Calculated properties

MoPt3Co2 (space group #187) by PBEsol → energy of formation 0.0 eV/atom
Li3VSSe3 (space group #160) by r2SCAN → energy of formation -1.2 eV/atom
CuGeSiP3 (space group #8) by PBEsol → energy of formation -0.1 eV/atom
Ta5W4Mo (space group #123) by HSE06 → energy of formation -0.1 eV/atom
Cs2SnI6 (space group Fm-3m) by PET-MAD-S 1.6 (machine-learned potential) → energy of formation -1.2 eV/atom
Rb2K2CdBi2 (space group R-3m) by MACE-MPA-0 (machine-learned potential) → energy of formation -0.3 eV/atom
Pb6SiS8 (space group #216) by HSE06 → energy of formation -0.5 eV/atom
BaSrCa2Zn2N4 (space group #38) by r2SCAN → energy of formation -0.7 eV/atom
LuMnAl (space group #74) by MACE-MPA-0 (machine-learned potential) → energy of formation -0.3 eV/atom
Zr3GeP (space group #8), Cm ordered phase, 50% dissimilar pairs by PET-OMAD-S (machine-learned potential) → energy of formation -0.9 eV/atom
LaZnGe (space group P63/mmc) by OFR2 → energy of formation -0.8 eV/atom
HfPd3Si5 (space group #44) by HSE06 (remark: doubtful: it includes the strain energy of another functional's geometry) → energy of formation -0.3 eV/atom
BaSr2MgAs2O (space group #107) by r2SCAN → energy of formation -1.6 eV/atom
BaPbSn2O6 (space group P4/mmm) by revTPSS (remark: doubtful: it includes the strain energy of another functional's geometry) → energy of formation -1.9 eV/atom
CaSnS2 (space group P4/nmm), started as Pmn21 by HSE06 → energy of formation -1.3 eV/atom
AuInGa4Se8 (space group #111) by optB86b-vdW (remark: doubtful: it includes the strain energy of another functional's geometry) → energy of formation -0.5 eV/atom